Simulation summary

Compound	System	Functional	Remark	Barrier height ΔE‡ [eV]	Reverse barrier from the adsorbed products [eV]	Largest energy rise from any state to any later state along the reaction coordinate, including product desorption [eV]
amorphous SiO2 with 4.1 OH per nm²	reaction O-H* + O-Ti(OEt)3* → (O)2Ti(OEt)2* + EtOH (later ligand exchange; following O-H* + Ti(OEt)4 → O-Ti(OEt)3* + EtOH; the grafted Ti is bonded to one O of the surface), 1.45 nm² cell	HSE06-D3(BJ)//r2SCAN+rVV10 with a ωB97M-V cluster correction	r2SCAN+rVV10 missed its lab check on barriers; may be largely strain; one patch of a glass that a learned potential made	0.79	0.67	1.11